Simulation summary

compound, symmetry, system, functional, calculated E_g [eV], experiment
Cd₃ZnTe₂Se₂, #6, -1.5% biaxial strain in the (001) plane, DFT (PBE), 0.45, -
MgY₄ScOs₂, #166, -, MS2, 0.00, -
CaPbSn₂O₆, #123, on the lattice of CaPbTi2O6, DFT (PBE), 2.89, -
W₂Se₃S, -, "atomically thin sheet, +2% uniaxial strain along a shortest lattice vector", HSE06@PBE, 1.97, -
PtPd₂Ni₃Si₃, #38, -, r2SCAN+rVV10, 0.00, -
Al₃As₂Sb, #8, +1% biaxial strain in the (001) plane, DFT (PBEsol), 1.00, -
Cu2O, Pn-3m, +0.8% biaxial strain in the (110) plane, HSE06 hybrid DFT, 1.92, unstrained Cu2O (Pn-3m): band gap = 2.17 eV (0 K)
CdMg3O4, Cm, +1.8% shear strain between [010] and [001], r2SCAN meta-GGA, 2.27, -